## N≡Ge3 in place of •Ge≡Ge3 near the (001) Ge/GeO2 interface, 1.4 Å on the germanium side of interface no. 2
HSE06 hybrid DFT results
remark: one site in one model; this method missed its lab check
transition level above valence band of Ge (0/-2): 0.38 eV

## interstitial hydrogen near the interface between SiO2 and Ge(001), interface 2, 7.2 Å deep in Ge, 2 bonded Ge neighbours when charged +1, 1 when charged -1
HSE06 hybrid DFT results
remark: one site in one model; a metastable level; this method missed its lab check
transition level above valence band of Ge (+1/0): 0.46 eV
transition level below conduction band of Ge (+1/0): 0.20 eV
transition level above valence band of amorphous SiO2 (+1/0): 4.21 eV
transition level below conduction band of amorphous SiO2 (+1/0): 3.26 eV
transition level above valence band of Ge (0/-1): 0.27 eV
transition level below conduction band of Ge (0/-1): 0.40 eV

## interstitial H near the interface of HfO2 on Ge(001), 3.8 Å into the amorphous HfO2 from interface 1, the upper (001) face of Ge against HfO2, bonded to 1 O at charge +1, bonded to 3 Hf at charge -1
HISS results
remark: one site in one model; one charge is only metastable; includes a wider rearrangement of the stack; its rebonding leaves an atom further out short of a bond; its depth differs with its charge; the same calculation in HSE06 missed its lab check
transition level above valence band of Ge (+1/0): 2.55 eV
transition level above valence band of Ge (+1/-1): 1.42 eV